Computed values

Within binary-encounter-Bethe (BEB) theory on Hartree-Fock orbitals with an ωB97M-V threshold, gaseous GeCl3(StBu) (name: (tert-butanethiolato)trichlorogermane) (remark: this method missed its lab check) is found to have a σ$_{max}$ (total electron-impact ionization) of 25.0 Å².

Within HSE06-D3(BJ)//r2SCAN+rVV10, the reaction SiH2Cl* → SiH2* + Cl* (decomposition of an adsorbed fragment; the group's Cl moves to a surface Ge atom that is three or more bonds from its site, and its Si atom bonds to a surface Ge atom that is two bonds from its site) at the two atoms of one dimer (Ge-SiH2Cl and Ge-Cl) on otherwise clean Ge(001)-2×1 with its in-plane lattice constant strained by −1.5% (2.48 nm² cell) (remark: not checked against measurements; the reference surface relaxed to a lower form) is found to have a reaction energy to the product at the most stable site found of 0.03 eV.

Within HSE06 on r2SCAN geometries, In2O3 (Ia-3) with I on 4.17% of the O sites (1.9×10²¹ cm⁻³) (periodic array of neutral dopants, at the undoped r2SCAN lattice, no spin-orbit coupling) (remark: not checked against measurements) is found to have a Fermi level position above the CBM of 1.747 eV.

Randomly distributed substitutional V on Rh sites in rhodium metal (space group Fm$\bar{3}$m) (12.0 per 100 lattice sites, atoms at rest, averaged over directions) was studied in r2SCAN + Kubo-Greenwood on PBEsol geometries, where its ρ$_{res}$ equals 29.9 uOhm cm and its specific residual resistivity of the defects ρ$_0$/c equals 2.5 μΩ cm per % of sites.

perovskite BaTiO3 with 4 K for Ba and 4 Ta for Ti in 8 formula units (one quasi-random cell, stress-free, space group Cc, pseudocubic axes a ≤ b ≤ c) was studied in LDA (remark: not checked against measurements; the cell is polar, so this may be a frozen ferroelectric's response; includes local shifts around the defects), where its formal-charge ionic polarization equals 10.2 μC/cm².

Within r2SCAN+rVV10 on rev-vdW-DF2 geometries, an ordered monolayer of the thiol C12H26S (R-SH → RS* + ½ H2, R = dodecyl) on bare Co(0001) substrate (5.44 molecules per nm², 2 per cell) (remark: this kind of calculation missed its lab check; such changes were mostly too negative) is found to have a work function difference (coated minus uncoated) of -1.80 eV.

F_i at the 90° In-core Shockley partial in indium phosphide (space group F$\bar{4}$3m) (Burgers vector 1/6⟨112⟩, line along ⟨110⟩, glide plane (111), core structure: glide set, with the double-period reconstruction, one defect per 16.7 Å of line) was studied in r²SCAN, where its F nearest-neighbour distance at the dislocation core (q = +1) equals 2.08 Å, its q_Löwdin(F) at the dislocation core, defect charge q = +1 equals -0.52 e, its separation between the most favourable binding site and the centre of the dislocation core in charge state +1 equals 1.6 Å and its excess Voronoi volume of its most stable site in the clean dislocation core, for charge state +1 equals 2.4 %.

Scandium replacing silicon in 3C-silicon carbide (net spin 1 μB at charge 0 and 0 μB at charge -1) was studied in HSE06 (remark: from an extrapolated curve; such barriers missed their lab check, and real ones can be far lower), where its classical hole-capture energy barrier from the crossing of the configuration-coordinate curves, initial charge -1 equals 0.02 eV.

Within r²SCAN, a Ga atom (bonded to 4 O; 2.90 Å from the defect) at an O vacancy (charge +2; the missing O was bonded to 1 Ga and 3 Zn; nearest metals Zn at 2.2 Å, Zn at 2.4 Å, Zn at 2.8 Å, Ga at 2.9 Å and Ga at 3.1 Å) in a-GaZnO (Ga:Zn = 1:5) (remark: such values missed their lab check; a learned potential made the glass; includes a lasting rearrangement of the glass) is found to have a ⁷¹Ga quadrupolar coupling constant C_Q of -15.4 MHz and a η$_Q$ of 0.55.

the aqueous cleavage of the Si-H bond of Si(OSiH3)(SiH3)2-H (a cluster model of silicon's native oxide) by acid hydrolysis with H3O⁺ (3 further explicit waters, etchant at 1 mol/L, direct path with no adduct) was studied in DLPNO-CCSD(T)/CBS//B3LYP-D4 plus ωB97M-V/SMD solvation (remark: this method missed its lab check; a structure keeps a stray imaginary mode; probably too high, as the hydronium must stay beside the bond), where its G(TS) − ΣG(isolated reactants) at 25 °C for Si–O formation and Si–H scission with transfer of 3 H equals 140.6 kJ/mol.

Within optB86b-vdW, a MoS$_2$(bottom)/WS$_2$(middle)/MoS$_2$(top) trilayer in AbA CaC AbA registry (sites lettered from the bottom, anions in capitals, strained to a common lattice) (remark: not checked against measurements; this method probably binds layers somewhat too strongly) is found to have an interlayer binding energy per unit area per interface of 25.06 meV/Å^2.

Within DD-PBE0, H_O (one H on an O site) in amorphous In-Sn-Zn oxide with In:Sn:Zn = 4:1:1 (remark: a learned potential made the glass; not checked against measurements; some of its traps are shallow in r2SCAN, and may ionise in a larger cell; leaves out sites that trap nothing; at some sites another trap is over 1 eV lower) is found to have a site-to-site variation (standard deviation) of the +1/-1 defect level of 0.35 eV and a SD of the (+1/-1) CTL over sites, with any downhill hop taken in both charge states of 0.33 eV.

Within RPBE//r2SCAN+rVV10, the etch step ClF3(g) → ClF2 (on 1 As and 1 In) + F (on 1 In) (ClF3 breaking its Cl-F bond) on clean (110) facet of InAs (1.57 nm² cell) (remark: not checked against measurements) is found to have a reaction energy from separated reactants to product of -3.00 eV.

Within binary-encounter-Bethe (BEB) theory on Hartree-Fock orbitals with an ωB97M-V threshold, gaseous YH(tBu)2 (name: bis(tert-butyl)hydridoyttrium) (remark: not checked against measurements) is found to have a total electron-impact ionization cross section Q$_{ion}$(8 eV) of 0.184 Å², a total electron-impact ionization cross section Q$_{ion}$(10 eV) of 1.21 Å², a total electron-impact ionization cross section Q$_{ion}$(12 eV) of 2.55 Å², a total electron-impact ionization cross section Q$_{ion}$(15 eV) of 5.04 Å², a total electron-impact ionization cross section Q$_{ion}$(20 eV) of 10.9 Å² and a total electron-impact ionization cross section Q$_{ion}$(30 eV) of 19.1 Å².

Within r²SCAN, one additional C atom incorporated in an amorphous Ta$_{75}$Si$_{25}$ matrix (in one cell, at the most stable site, with nearby atoms Ta 2.15, Ta 2.16, Ta 2.17, Ta 2.18, Ta 2.28, Ta 2.36 Å away) (remark: a most stable site has a host atom moved to another place, and a lower one may have been missed; a learned potential made the glass) is found to have a C Bader charge of -1.88 e, an estimated partial volume per C atom of 3.5 Å³ and a largest shift in a host atom's position (one silicon atom) of 1.77 Å.

An N atom (in a molecule with no bond to the surface; bonded to C and W; one of 2 alike) of intact adsorbed W(NtBu)2(NMe2)2 on α-Al$_2$O$_3$ (0001) (hydroxylated, bridging OH: 15.3 nm⁻²) (coverage 0.73 per nm²) was studied in HSE06 ΔSCF on r2SCAN+rVV10 geometries (remark: its lab check passed, but had no case like this), where its N 1s BE (vs. E$_{vac}$ of the adsorbate-free surface, one-point calibration to experiment) equals 401.53 eV.

missing O atom near the interface of a HfSiO$_4$ film on Si(001) (5.6 Å into the amorphous HfSiO4 from interface 1, the upper (001) face of Si against HfSiO4, at a site bonded to 1 Hf + 1 Si) was studied in r²SCAN (remark: one site in one model; not converged with the cell's size; a lower structure may be missing; the same calculation in HSE06 missed its lab check), where its effective Hubbard correlation energy U of the defect at charge +1 equals -0.07 eV.

An O atom (bonded to 2 In, 1 Ga and 1 Zn; 3.22 Å from the defect) at an O vacancy (charge +2; the missing O was bonded to 1 In, 2 Ga and 1 Zn; nearest metals Zn at 2.4 Å, Ga at 2.5 Å, In at 2.8 Å, Ga at 2.9 Å and Ga at 3.5 Å) in amorphous In-Ga-Zn-O (In:Ga:Zn = 3:2:1) was studied in r²SCAN (remark: not checked against measurements; a learned potential made the glass; without the cell's charged background, about 0.2 eV higher per unit of positive charge; with the core hole its sign may differ), where its initial-state chemical shift of the O 1s binding energy from its mean in the defect-free film equals 0.27 eV and its initial-state O 1s core-level binding energy shift relative to the same atom in the defect-free structure equals 0.35 eV.

Within HSE06 on r2SCAN+rVV10 geometries, wurtzite ZnO with Ga on 4.17% of the cation sites and compensating vacancies on 2.08% of the cation sites (stress-free, one quasi-random Zn45Ga2O48 cell, uniform polarization reversal through the layered hexagonal structure) (remark: not checked against measurements) is found to have a polarisation switching barrier of 115.9 meV per formula unit.

Lanthanum replacing hafnium neighboring fluorine replacing oxygen in hafnon (hafnium silicate) (in its lowest form at each charge) was studied in DD-r2SCAN (remark: not checked against measurements), where its algebraically smallest eigenvalue of P$_{ij}$, the elastic dipole tensor, in the 0 charge state (positive if the crystal expands) equals 24.9 eV, its middle principal value of the elastic dipole tensor P$_{ij}$ at q = 0 (positive = expands the crystal) equals 26.8 eV and its maximum eigenvalue of the elastic dipole tensor P$_{ij}$ for q = 0 (positive = expansive) equals 29.6 eV.

the reaction HCOOH* → HCOO* + H* on Mo(110) precovered with 2.9 (CH3)3CN per nm² (1.75 nm² cell) was studied in harmonic transition-state theory on RPBE//rev-vdW-DF2 (remark: the reactant is unbound in this method, so this means little), where its decadic logarithm of the forward rate coefficient in s⁻¹ at 200 °C equals 10.2, its decadic logarithm of the forward rate coefficient in s⁻¹ at 300 °C equals 10.7 and its decadic logarithm of the forward rate coefficient in s⁻¹ at 400 °C equals 11.1.

the reaction in water in which ClO⁻ oxidizes the Si-H bond of SiH$_2$(GeH$_3$)-H (a molecular model of SiGe) (3 further explicit waters, etchant at 1 mol/L, multistep oxidation) was studied in r2SCAN-D4/SMD//B3LYP-D4 (remark: this method missed its lab check), where its G$_{rel}$ of the reactant complex (RC) at 25 °C, with the infinitely separated reactants set to zero equals 30.1 kJ/mol, its free energy of the Si–O bond-forming transition state TS1 relative to the isolated reactants at 25 °C equals 42.3 kJ/mol, its ΔG$_{IM}$ relative to the sum of the isolated reactants (adduct intermediate, T = 25 °C) equals 37.5 kJ/mol, its free energy of the second transition state with respect to the isolated reactants, H–O bond making, Si–H bond breaking and O–Cl bond breaking, 25 °C equals 40.2 kJ/mol and its relative Gibbs energy of the post-reaction complex (25 °C, separated reactants as zero) equals -367.2 kJ/mol.

Within optB88-vdW//rev-vdW-DF2, H* on Al-terminated Ni$_2$Al$_3$(10$\bar{1}$1) (* = surface-bound atom) (remark: the same calculation in rev-vdW-DF2 missed its lab check) is found to have a ΔE$_f$ (vs. H$_2$(g)) of -0.47 eV.

Within r2SCAN+rVV10, an N atom (in C10H30N5Ta; bonded to 2 C and Ta; one of 3 alike) of reacted Ta(NMe2)5 (split into C8H24N4Ta (on Hf and O) and C2H6N (on Hf)) on clean (001) face of HfO$_2$ in the monoclinic phase (coverage 0.95 per nm²) (remark: the surface is metastable, as it has a lower form; includes a rearrangement of the slab; other products may be lower) is found to have a N-C bond distance of 1.45 Å, a N-Ta bond distance of 1.99 Å and a height z (z = 0 at the top heavy atom of the adsorbate-free surface) of 2.5 Å.

F-43m AlP containing 3.8×10²⁰ cm⁻³ of C_Al defects (1.56% of Al sites) (periodic array of neutral dopants, at the undoped r2SCAN lattice, no spin-orbit coupling) was studied in TASK on r2SCAN geometries (remark: not checked against measurements), where its theoretical E$_g$ (undoped host) equals 2.492 eV.

Co on Hf's site in HfZrO4 (space group Pc) (polar orthorhombic phase, Hf and Zr in alternate (001) planes, charge +1, spin 1, about C1 symmetry, nucleus: Hf with 7 O at 2.01 to 2.55 Å, 4.09 Å from the atom with the most spin) was studied in HSE06 (remark: hardly checked against measurements for such a metal; a lower, rearranged state exists; the ground state is unsure; the isotropic part lacks core polarization), where its smallest-magnitude principal value of the ¹⁷⁷Hf hyperfine tensor equals -3.02 MHz, its ¹⁷⁷Hf principal hyperfine coupling constant (middle by magnitude) equals -3.12 MHz and its hafnium-177 hyperfine interaction tensor eigenvalue farthest from zero equals -3.51 MHz.

Within ωB97M-V/SMD//B3LYP-D4, the transition state in the aqueous cleavage of the Cd-Te bond of Cd(OH)(H2O)2-TeH (a cluster model of CdTe) by water (3 further explicit waters, in pure water, hydrolysis; at this point: Cd-Te breaks) is found to have a Cd-Te Wiberg bond order (bond to the leaving group) of 0.04, an IAO charge on the central Cd atom of 1.56 e and a partial charge on the leaving tellurium from intrinsic atomic orbital analysis of -0.78 e.

Within r2SCAN ΔSCF, a Ga atom (neighbours O at 1.83, 1.83, 1.83 and 1.93 Å; nearest metal Ga at 2.90 Å; 2.41 Å from the defect) at interstitial H (charge +1; as a hydroxyl; nearest metals Ga at 2.4 Å, Zn at 2.5 Å, Ga at 2.7 Å, Zn at 2.8 Å and In at 2.9 Å) in amorphous In-Ga-Zn-O (In:Ga:Zn = 1:1:2) (remark: not checked against measurements; a learned potential made the glass; without the cell's charged background, about 0.2 eV higher per unit of positive charge) is found to have a Ga 2p binding energy relative to the average for gallium in the defect-free film of 0.54 eV.

one additional F atom incorporated in an amorphous Ta$_{50}$Si$_{20}$N$_{30}$ matrix (mean over cells, without zero-point energy) was studied in r²SCAN (remark: not checked against measurements; for H in metallic glasses such barriers are mostly above the measured ones; a learned potential made the glass), where its E$_a$ for permeation from F$_2$(g) per atom equals -0.92 eV.

N on O's site next to S on O's site in β-Ga2O3 (space group C2/m) (charge 0, spin 1/2, on the O site with 3 Ga at a mean 1.91 Å and the O site with 3 Ga at a mean 1.87 Å, about C1 symmetry, nucleus: Ga with 1 N at 1.94 Å and 5 O at 1.95 to 2.14 Å, 1.94 Å from the atom with the most spin) was studied in r2SCAN on HSE06 geometries (remark: this charge is never the stable one), where its nuclear quadrupole coupling constant (NQCC) of gallium-69 equals -27.4 MHz and its net unpaired spin inside the atomic Voronoi polyhedron equals -0.005 electrons.

Within LAK with a full core hole on r2SCAN geometries, an O atom (neighbours Ga at 1.96 Å (which has 5 O), Zn at 2.04 Å (4 O), In at 2.09 Å (5 O), In at 2.47 Å (6 O)) in InGaZnO$_4$ quenched into the amorphous state at 3 K ps⁻¹ (defect-free, quenched sample 6, 1 eV broadening, energy scale calibrated to ZnO's measured peak) (remark: such values missed their lab check; a learned potential made the glass) is found to have a leading-edge position of the O K-edge XAS at σ$_{abs}$ = 0.25 Mb of 531.71 eV, an O K-edge XAS centroid (528–548 eV) of 538.46 eV, a position of the 1st of 2 absorption peaks at the O K edge of 534.0 eV and an O K-edge XAS peak position (peak 2 of 2) of 537.4 eV.

polar o-ZrO$_2$ co-doped on the cation sublattice with La (6.25%) and Ta (6.25%) (clamped to the polar phase's (001) plane at +2% biaxial strain, in its own lowest orientation, one quasi-random Zr28La2Ta2O64 cell) was studied in HSE06 on r2SCAN+rVV10 geometries (remark: not checked against measurements), where its ΔE$_{HOMO}$ relative to the polar Pca2_1 film, aligned at the anions equals 0.00 eV and its CBO with respect to the polar Pca21 film, aligned at the anions equals 0.00 eV.